Compound & Symmetry & System & Theory & Remark & Result \\
\hline
baddeleyite-type HfO2 & - & substitutional technetium impurity at the hafnium site, spin state with total moment 2 μB for defect charge +1 and 3 μB for defect charge 0 & r2SCAN + one-dimensional multiphonon theory with HSE06 coupling & from an extrapolated curve; other routes probably dominate; depends on where the coupling is taken; such values missed their lab check badly, and real capture can be far faster & σn(T = 300 K) for direct multiphonon capture of an electron at a defect of charge +1 9.5e-21 cm² \\
Si2ON2 & Cmc21, no. 36 & substitutional carbon impurity at the nitrogen site & HSE06 & the carriers may be the host's own; a charge may not be stable; not checked against measurements & highest stable defect charge state 1 e \\
scission of surface-bound Mo(PF3)2 into surface-bound Mo(PF3) and PF3 on Mo(110) & - & - & rev-vdW-DF2 & this method puts whole depositions too far uphill & reaction energy for separately adsorbed reactants and products 0.39 eV \\
O vacancy holding two H in amorphous In-Ga oxide (In:Ga = 2:1) & - & - & HSE06 (relaxed in HSE06) & a learned potential made the glass; not checked against measurements; the RPA puts such levels lower in energy & standard deviation among sites of the thermodynamic charge transition level (+2/0) 0.14 eV; standard deviation over sites of the transition level ε(+2/0), including any exothermic hop at each charge 0.17 eV \\
gas-phase dissociative ionization e⁻ + InMe(OiPr) → In(OiPr) + CH3⁺ + 2 e⁻ & - & - & PBE0-D3(BJ)//ωB97X-D3(BJ) & not checked against measurements & thermochemical threshold at 0 K 10.68 eV \\
gas-phase oxidative addition MoCp2 + CH3OH → MoH(CH3O)Cp2 & - & - & transition-state theory with Eckart tunneling on PW6B95-D3(BJ)//ωB97X-D3(BJ) & the same calculation in ωB97M-V missed its lab check on rates; needs a change of spin, so may be far slower; may be far slower at low pressure & log10 of the high-pressure-limit rate constant (cm³ molecule⁻¹ s⁻¹) for the singlet pathway at 100 °C -21.3; log10 of the high-pressure-limit rate constant (cm³ molecule⁻¹ s⁻¹) for the singlet pathway at 200 °C -20.1; log10 of the high-pressure-limit rate constant (cm³ molecule⁻¹ s⁻¹) for the singlet pathway at 300 °C -19.2; log10 of the high-pressure-limit rate constant (cm³ molecule⁻¹ s⁻¹) for the singlet pathway at 400 °C -18.5 \\
CH2C(CH2)CH2O(ads) → CH2C(CH2)CHO(ads) + H(ads) on the Ru(0001) surface & - & - & r2SCAN+rVV10//rev-vdW-DF2 & the same calculation in rev-vdW-DF2 missed its lab check & Ea from the adsorbed reactant 0.47 eV \\
reaction Ir(acac) + SiH2Cl2 → Ir(SiH2Cl)(acac)Cl in the gas phase & - & acac: acetylacetonate & ωB97X-D3(BJ) & - & entropy of the singlet transition state relative to the separated reactants at 298 K and 1 bar -175.6 J/(mol K); ZPE contribution to ΔH‡ relative to the separated reactants on the singlet surface 2.4 kJ mol⁻¹ \\
bare TiN(100) & - & reaction HfCp(NMe2)3 → C11H22HfN3* + H* (by C-H scission, with the H going to the surface's N; HfCp(NMe2)3 = (cyclopentadienyl)tris(dimethylamido)hafnium), 1.16 nm² cell & optB88-vdW//r2SCAN+rVV10 & r2SCAN+rVV10 missed its lab check on barriers; crowded by its periodic images & transition-state energy relative to the adsorbed state 1.34 eV; ΔETS (vs. separated reactants) -0.62 eV \\
SiC & P63mc & Al on C's site at the triple Shockley stacking fault (5,3) on (0001), 4H polytype, Zhdanov numbers counted towards the Si face, charge -1, relative to its cubic site in the bulk on the polar fault's lower-energy side & PBEsol on rescaled r2SCAN geometries (VASP) & not checked against measurements; uncertain by about 0.01 eV from the potential step across the fault & site energy ΔE in a cubic stacking environment, 0.9 Å from the centre of the planar defect towards the cation-terminated face 0.001 eV; relative energy of the site in a cubic-stacked layer 1.6 Å from the fault centre towards the anion-terminated face 0.105 eV \\
amorphous oxide of Ga and Zn in the atomic ratio 1:2 & - & Ga atom (bonded to 4 O; 3.32 Å from the defect) at interstitial H (charge -1; as H on metal; nearest metals Zn at 1.6 Å, Zn at 1.8 Å, Zn at 2.8 Å, Zn at 3.2 Å and Ga at 3.3 Å) & LAK on r2SCAN geometries & such values missed their lab check; a learned potential made the glass; usually not the lowest form at this charge; includes a lasting rearrangement of the glass & ⁷¹Ga quadrupolar coupling constant C_Q 23.2 MHz \\
α-cristobalite SiO2(101) with 4.9 single silanols per nm² & - & band of the O-H stretch of weakly hydrogen-bonded OH bonded to Si (3 modes per cell) at the reacting site after the step O-H* + SiMe3Cl → O-SiMe2Cl* + CH4, 1.6 nm² cell & PBEsol & not checked against measurements; the product may have lower forms & IR intensity per cell with the field normal to the surface 270 km/mol \\
amorphous LaAlO3 & - & reaction La-O + NH3 → La-NH2 + H-O of one molecule with one La-O bond, at one 2.28 Å bond picked for a low transition state, with the attacked La bonded to 6 O, and the leaving O to 3 La at angles of 103° and 114° to the bond & r2SCAN on r2SCAN+rVV10 geometries & the same calculation in r2SCAN+rVV10 missed its lab check on reaction energies; a learned potential made the glass; other bonds change too; the search is unsure in glasses with a metal; the attacked bond doesn't fully break & E(product) − E(empty glass) − E(free molecule) -0.18 eV \\
am-InGaZnO4 & - & H atom (neighbours In at 1.72 Å (which has 4 O), In at 2.12 Å (3 O); nearest O at 2.83 and 3.07 Å) at an O vacancy holding one H (charge -1; as H on metal; the missing O was bonded to 2 In and 1 Zn; nearest metals In at 1.9 Å, Zn at 2.2 Å, In at 2.2 Å, Ga at 3.3 Å and Ga at 3.6 Å) & HSE06 on r2SCAN geometries & such values missed their lab check, which had only other elements; a learned potential made the glass; it may ionize in a larger cell; metals trap two of the electrons, and in HSE06 such forms are almost never as stable as charge +1; includes a lasting rearrangement of the glass & NQCC C_Q for ²H 0.079 MHz; EFG asymmetry parameter η 0.05 \\
nitrogen–aluminum neutral-atom pair in isolation & - & lowest-energy state found, classical scattering from the repulsive branch, as a function of c.m. collision energy & scalar-relativistic LDA & not checked against measurements & transport cross section at 100 eV 1.81 Å²; transport cross section at 300 eV 0.911 Å²; transport cross section at 1000 eV 0.389 Å²; transport cross section at 3000 eV 0.145 Å² \\
Si4O5N2-on-silicon system with (001) substrate orientation & - & model's 3 Si atoms bonded to four O in the amorphous Si4O5N2 in a stack & PBEsol on HSE06 geometries & atoms' shifts narrowly missed their lab check; one small model of the interface; the frozen core made Si's shifts 12% too large in test molecules; includes this model's interface dipole & site-averaged Si 2p XPS binding energy shift from the mean peak position inside the Si (initial-state approximation) 1.64 eV; minimum Si 2p binding-energy shift in the initial-state approximation, referenced to the mean line inside the silicon 1.56 eV; highest initial-state silicon 2p binding energy minus the corresponding mean inside the Si 1.77 eV \\
aqueous cleavage of the Si-Si bond of Si(AsH2)(SiH3)(OH)-SiH3 (a cluster model of silicon with arsenic) by HF2⁻ & - & plus 3 explicit H2O, etchant conc. 1 M, proceeding associatively & ωB97M-V/C-PCM//B3LYP-D4 & this method missed its lab check & ΔGRC relative to isolated reactants (T = 25 °C) 22.7 kJ mol⁻¹; first transition-state free energy referenced to the reactants at infinite separation (silicon–fluorine bond formation, 25 °C) 48.0 kJ mol⁻¹; free-energy difference at 25 °C (first intermediate, an adduct, minus separated reactants) 30.8 kJ mol⁻¹; G_rel of the second TS (Si–Si bond rupture, 25 °C, zero at the isolated reactants) 71.5 kJ mol⁻¹; ΔG of the second intermediate vs. separated reactants (bond broken, new group bound to the center, 25 °C) 58.0 kJ mol⁻¹; free energy of the product complex with respect to the isolated reactants at 25 °C -97.2 kJ mol⁻¹ \\
one Nb atom on free-standing monolayer 1H-MoS2 with a vacancy of one Mo and all its six S neighbours & - & - & rev-vdW-DF2 on r2SCAN+rVV10 geometries & the same calculation in r2SCAN+rVV10 missed its lab check; includes a lasting relaxation of the sheet; the empty opening is metastable & adsorption energy at the most stable site, relative to the isolated atom (positive = bound) 8.97 eV; saddle-point energy for permeation relative to the free atom -8.38 eV; relative energy of the deepest site (zero: adatom on pristine sheet) -6.00 eV; energy relative to an adatom on the pristine sheet at the transition state for passing through -5.41 eV \\
clean Ir(111) & - & B atom (in BCl2; bonded to 2 Cl, and to Ir of the surface) of reacted BCl3 (split into BCl2 (on Ir) and Cl (on Ir)), adsorbed at an areal density of 0.98/nm² & PBEsol ΔSCF on r2SCAN+rVV10 geometries & not checked against measurements; other products may be lower & shift in B 1s core ionisation energy (binding energy plus adsorbate-free surface work function) relative to boron attached to 3 Cl in BCl3 gas -3.61 eV \\
interstitial Ti inside the layer in free-standing monolayer InSe & - & - & HSE06 & the same atoms are lower as another defect; not checked against measurements & neutral formation energy referenced to hcp Ti 1.83 eV \\
Au & Fm-3m, no. 225 & under (001)[110] shear, all other stress components relaxed & r2SCAN & - & Cauchy shear stress τ under 1.4% shear deformation 0.33 GPa; Cauchy shear stress τ under 3.5% shear deformation 0.82 GPa; Cauchy shear stress τ under 7% shear deformation 1.35 GPa \\
α-Al2O3 & R-3c & Ga on Al's site, neutral, 1e20 defects/cm³ & r2SCAN + T-matrix and Boltzmann transport & this method missed its lab check & mode-averaged phonon scattering rate at 2 THz due solely to defect-induced mass disorder 0.20 ns⁻¹; mode-averaged phonon scattering rate at 3 THz due solely to defect-induced mass disorder 1.4 ns⁻¹; mode-averaged phonon scattering rate at 4 THz due solely to defect-induced mass disorder 6.7 ns⁻¹; mode-averaged phonon scattering rate at 6 THz due solely to defect-induced mass disorder 120 ns⁻¹; mode-averaged phonon scattering rate at 8 THz due solely to defect-induced mass disorder 87 ns⁻¹; mode-averaged phonon scattering rate at 12 THz due solely to defect-induced mass disorder 39 ns⁻¹ \\
metathesis reaction MoF6 + SiH2Cl2 → MoClF5 + SiH2ClF in the gas phase & - & - & PBE0-D3(BJ)//ωB97X-D3(BJ) & not checked against measurements & enthalpy of the singlet transition state relative to the separated reactants at 298 K 104.2 kJ mol⁻¹ \\
TiAl & P4/mmm, no. 123 & interstitial boron diffusion & PBEsol on rescaled r2SCAN geometries & not checked against measurements; run without spin, though r2SCAN would give the crystal moments & Em (3D diffusion, without ZPE) 2.16 eV; energy barrier to diffusion in 3D with zero-point vibrational energy from r2SCAN 2.11 eV \\